Calculated properties

- gas-phase dissociation CF4⁺ (in loosely held pieces) → CF3⁺ + F: ωB97M-V//ωB97X-D3(BJ) (remark: not checked against measurements) fragmentation energy at 0 K 0.17 eV
- gas-phase dissociation BH3(PMe3)⁺ → BH2(PMe3) + H⁺: ωB97M-V//ωB97X-D3(BJ) (remark: not checked against measurements) fragmentation energy at 0 K 8.70 eV
- gas-phase dissociation ZrCpCl3⁺ → ZrCpCl2 + Cl⁺: ωB97M-V//ωB97X-D3(BJ) (remark: not checked against measurements) fragmentation energy at 0 K 8.37 eV
- the gas-phase dissociation WF5(NCO)⁻ → WF4(NCO) + F⁻: ωB97M-V//ωB97X-D3(BJ) (remark: not checked against measurements) fragmentation energy at 0 K 4.79 eV